Zn2STe [P-4m2], neutral Zn vacancy, 32-atom cell
functional: PBE+D3
remark: doubtful: the moment doesn't fit the electron count, so bands are partly filled on this k-mesh
total spin magnetic moment of the cell: 0.572 Bohr magnetons
largest single-site spin moment (m_max): 0.217 Bohr magnetons

BaZnBO₃F [P-6], neutral v_F center, 28-atom cell
functional: PBE+D3
remark: doubtful
total spin magnetic moment of the cell: 0.000 Bohr magnetons
largest single-site spin moment (m_max): 0.000 Bohr magnetons

Ga₂InN₃ [P-3m1], Cd_In center, 1 in 4
functional: DFT (PBEsol)
remark: doubtful
total spin magnetic moment of the cell: 0.001 Bohr magnetons
largest single-site spin moment (m_max): 0.000 Bohr magnetons

Ga3AlN4 [Pmc21], Mg substituting for Al, 1 in 4
functional: DFT (PBE)
remark: doubtful: the moment doesn't fit the electron count, so bands are partly filled on this k-mesh
total spin magnetic moment of the cell: 0.506 Bohr magnetons
largest single-site spin moment (m_max): 0.066 Bohr magnetons

ordered In₀.₄Ga₀.₂Al₀.₄P [Cm], neutral v_P center (site 1 of 5), 30-atom cell
functional: PBEsol+D3
remark: doubtful
total spin magnetic moment of the cell: 0.001 Bohr magnetons
largest single-site spin moment (m_max): 0.000 Bohr magnetons

rocksalt RbBr [Fm-3m], neutral Liᵢ center, 32-atom cell
functional: DFT (r2SCAN)
remark: doubtful: the moment doesn't fit the electron count, so bands are partly filled on this k-mesh
total spin magnetic moment of the cell: 0.719 Bohr magnetons
largest single-site spin moment (m_max): 0.004 Bohr magnetons

Na2PdC2 [P-3m1], Ir substituting for Pd, 1 in 6
functional: DFT (PBEsol)
remark: doubtful
total spin magnetic moment of the cell: 1 Bohr magnetons
largest single-site spin moment (m_max): 0.328 Bohr magnetons

Si₂GeO₆ [C2], Al_Ge center, 1 in 4
functional: DFT (PBE)
total spin magnetic moment of the cell: 1 Bohr magnetons
largest single-site spin moment (m_max): 0.138 Bohr magnetons

InGaAlP3 [Imm2], Sn substituting for P (next to 2 Al and 2 In), 1 in 15
functional: DFT (PBE)
total spin magnetic moment of the cell: 0.937 Bohr magnetons
largest single-site spin moment (m_max): 0.170 Bohr magnetons

InAl3N4 [P3m1], Si substituting for Al (site 1 of 3), 1 in 12
functional: optB86b-vdW
remark: doubtful
total spin magnetic moment of the cell: 0.117 Bohr magnetons
largest single-site spin moment (m_max): 0.013 Bohr magnetons

CsICl₂ [R-3m], S_I center, 1 in 8
functional: MS2
total spin magnetic moment of the cell: 1 Bohr magnetons
largest single-site spin moment (m_max): 0.421 Bohr magnetons

ordered Ge₀.₅Si₀.₅O₂ [C2], neutral Fᵢ center, 36-atom cell
functional: DFT (PBE)
total spin magnetic moment of the cell: 1 Bohr magnetons
largest single-site spin moment (m_max): 0.525 Bohr magnetons

Ta₂O₅ [Pbam], neutral Taᵢ center, 28-atom cell
functional: RPBE
total spin magnetic moment of the cell: 1 Bohr magnetons
largest single-site spin moment (m_max): 0.731 Bohr magnetons

Ga₂Al₂SnO₈ [C2/m], P_O center (next to 2 Al and 1 Sn), 12.5% P
functional: DFT (PBEsol)
remark: doubtful
total spin magnetic moment of the cell: 0.249 Bohr magnetons
largest single-site spin moment (m_max): 0.079 Bohr magnetons

CrSiTe3 [R-3], Ag substituting for Cr, 1 in 6
functional: rev-vdW-DF2
remark: doubtful: the moment doesn't fit the electron count, so bands are partly filled on this k-mesh
total spin magnetic moment of the cell: 14.8 Bohr magnetons
largest single-site spin moment (m_max): 3.037 Bohr magnetons

In3Al3P4As2 [Cm], neutral P vacancy (site 3 of 4), 36-atom cell
functional: revTPSS
remark: doubtful
total spin magnetic moment of the cell: 0.191 Bohr magnetons
largest single-site spin moment (m_max): 0.022 Bohr magnetons

InGaAlAs₃ [P3m1], Zn_Al center (site 2 of 2), 25% Zn
functional: DFT (PBE)
remark: doubtful
total spin magnetic moment of the cell: 0.305 Bohr magnetons
largest single-site spin moment (m_max): 0.065 Bohr magnetons

AuCu₂I₃ [P3m1], neutral v_Cu center (site 2 of 4), 36-atom cell
functional: HSE03
remark: doubtful
total spin magnetic moment of the cell: 0.000 Bohr magnetons
largest single-site spin moment (m_max): 0.000 Bohr magnetons

In3As2Sb [I-4m2], Ge substituting for Sb, 1 in 5
functional: DFT (PBE)
remark: doubtful
total spin magnetic moment of the cell: 0.492 Bohr magnetons
largest single-site spin moment (m_max): 0.063 Bohr magnetons

Ba₂SrTi₃O₉ [Pm], neutral v_Ti center (site 2 of 2), 30-atom cell
functional: DFT (r2SCAN)
total spin magnetic moment of the cell: 4.001 Bohr magnetons
largest single-site spin moment (m_max): 0.624 Bohr magnetons

ordered In₀.₅Ga₀.₅S₀.₇₅Se₀.₂₅ [P3m1], Br_S center (site 3 of 3), 1 in 12
functional: r²SCAN+D3(BJ)
remark: doubtful
total spin magnetic moment of the cell: 0.280 Bohr magnetons
largest single-site spin moment (m_max): 0.014 Bohr magnetons

HfAsI [P3m1], neutral Hf interstitial, under -1% of biaxial strain in the (0001) plane (on the ordered crystal's own axes), 27-atom cell
functional: hybrid DFT (HSE06)
remark: doubtful
total spin magnetic moment of the cell: 2 Bohr magnetons

ordered Sn₀.₁₂₅Si₀.₃₇₅Ge₀.₅ [P-43m], Mg_Sn center, 1 in 4
functional: DFT (PBE)
remark: doubtful: the moment doesn't fit the electron count, so bands are partly filled on this k-mesh
total spin magnetic moment of the cell: 0.889 Bohr magnetons
largest single-site spin moment (m_max): 0.032 Bohr magnetons

InAlSb2 [R3m], neutral Sb vacancy (next to 1 Al and 3 In), 28-atom cell
functional: BLYP
remark: doubtful
total spin magnetic moment of the cell: 0.001 Bohr magnetons
largest single-site spin moment (m_max): 0.000 Bohr magnetons